Calculated properties

Crystal; Symmetry; Method; Remark; Result
PdS2Cl6; P-1; rev-vdW-DF2; -; "theoretical density 2.80 g cm⁻³; energy relative to the most stable decomposition products 2 meV atom⁻¹"
Tl4As2S5; Cm; HSE06 hybrid DFT; -; computed minimum direct energy gap 1.91 eV
AgInSeS (102) surface; I2_12_12_1; r2SCAN meta-GGA; -; surface energy γ 0.4 J m-2
chalcopyrite MgSiP2; I-42d; perturbation theory (r2SCAN); -; high-frequency dielectric constant ε_∞ used in the AMSET calculation 7.7
AuInTe2; I-42m; r2SCAN+rVV10; -; "shear modulus 9 GPa; elastic modulus 24 GPa"
double perovskite Sr2YNbO6; -; r2SCAN meta-GGA; -; "ε_∞ 4.23; min. optical phonon freq. (Γ point) 92 cm⁻¹; ω_max(Γ) with LO–TO splitting 780 cm⁻¹"
MnFeSi2; P21; r2SCAN meta-GGA; -; bulk modulus K 193 GPa
ScNi6Ge6; P6/mmm; r2SCAN meta-GGA; -; bulk modulus K 158 GPa
HoIrSi2; Cmcm; r2SCAN meta-GGA; -; "theoretical density 9.72 g cm⁻³; energy relative to the most stable decomposition products 33 meV atom⁻¹; DOS at E_F 0.39 per eV per atom"
Tm6Pd2Al; Immm; r2SCAN meta-GGA; -; "theoretical density 9.36 g cm⁻³; energy relative to the most stable decomposition products 13 meV atom⁻¹; DOS at E_F 0.63 per eV per atom"
ZnAlSbTe; R3m; r2SCANh; -; computed bandgap energy 2.1 eV
LiYMo2O8; P-1; r2SCAN with independent particles and HSE06's gap, where absorption reaches 1 per μm; by direct transitions alone, 0.06 eV above the indirect gap; E(α = 1 μm⁻¹) 5.00 eV